According to r2SCAN, an O atom (bonded to 1 In and 2 Zn at 1.94 to 2.08 Å) in a-InZnO (In:Zn = 1:1) (quenched sample no. 2, free of defects) (remark: such values missed their lab check; a learned potential made the glass) has a ¹⁷O NMR quadrupolar coupling parameter C_Q of 3.30 MHz and an EFG asymmetry parameter η of 0.12.
According to r²SCAN molecular dynamics, one impact of a neutral 56 eV Ar atom on (0001) face of graphite (incident along the normal, aimed at a point 0.1 Å from the highest C atom, on a line that passes 0.10 Å from C at the top and 1.36 Å from C at the top, slab at 0 K) (remark: not checked against measurements; one trajectory, not a mean) has an Ar reflection angle (from the surface normal) of 6 degrees and a θ_scat of reflected Ar (measured from the incident direction) of 174 degrees.
At the r2SCAN level, an O atom (bonded to 2 In and 2 Zn; 3.18 Å from the defect) at interstitial H (charge +1; as a hydroxyl; nearest metals Zn at 2.2 Å, Zn at 2.5 Å, In at 2.6 Å, In at 2.8 Å and In at 2.8 Å) in amorphous phase of In-Ga-Zn-O with 1:1:2 cation stoichiometry (remark: such values missed their lab check; a learned potential made the glass) shows a ¹⁷O NMR quadrupolar coupling parameter C_Q of -3.26 MHz and an EFG asymmetry parameter η of 0.61.
At the r2SCAN level, carbon-doped GaAs (F-43m) with a dopant concentration of 8.1×10²⁰ atoms/cm³ (3.7% of the arsenic replaced) (without spin-orbit coupling, periodic arrangement of neutral dopant atoms, undoped bulk r2SCAN cell dimensions) (remark: not checked against measurements) shows a rigid-band Fermi energy measured downward from the valence band edge of the dopant-free host at matched hole density of 0.251 eV and a g(E_F) of the undoped host in the rigid-band model at equal hole concentration of 5.1e+21 per eV per cm³.
According to RPBE//rev-vdW-DF2, molybdenum(VI) fluoride (MoF6) in Pnma (remark: not checked against measurements; has imaginary modes) has a Gibbs formation energy at 200 °C under 1 bar F2, from solid Mo, harmonic phonons of -2.126 eV/atom, a Gibbs formation energy at 300 °C under 1 bar F2, from solid Mo, harmonic phonons of -2.065 eV/atom and a Gibbs formation energy at 400 °C under 1 bar F2, from solid Mo, harmonic phonons of -2.005 eV/atom.
At the transition-state theory on HSE06-D3(BJ)//r²SCAN+rVV10 level, the reaction OH* + OctPO3H2 → C8H18O3P* + H2O (OctPO3H2 = octylphosphonic acid) on amorphous SiO2 with 4.1 OH per nm² (2.90 nm² cell, gas at 10 Pa) (remark: r2SCAN+rVV10 missed its lab check on sticking probabilities; one patch of a glass that a learned potential made; the slab has a lower form; with estimated vibrations) shows a log10 of net reaction events per site per second at 150 °C, disregarding competing reactions of -0.9, a log10 of net reaction events per site per second at 250 °C, disregarding competing reactions of 1.5, a log10 of net reaction events per site per second at 350 °C, disregarding competing reactions of 1.0 and a log10 of net reaction events per site per second at 450 °C, disregarding competing reactions of 0.1.
According to scalar-relativistic LDA, the isolated neutral O–S diatomic system (spin-polarized (unrestricted), lowest state found) (remark: unlike r2SCAN's) has a twice the total spin projection (2S_z) at 0.1 Å of 0.00.
According to transition-state theory on rev-vdW-DF2//r²SCAN+rVV10, SiCl4 adsorbed on amorphous Si3N4 with 4.3 NH2 and 4.3 NH per nm² (1.16 nm² cell) (remark: not checked against measurements; includes a surface proton's move; one patch of a glass that a learned potential made; the slab has a lower form) has a molecular desorption activation energy from the local Arrhenius slope at 250 °C of 0.88 eV, a log10(k_des/s⁻¹) for molecular desorption at 150 °C of 6.4, a log10(k_des/s⁻¹) for molecular desorption at 250 °C of 8.4, a log10(k_des/s⁻¹) for molecular desorption at 350 °C of 9.8 and a log10(k_des/s⁻¹) for molecular desorption at 450 °C of 10.7.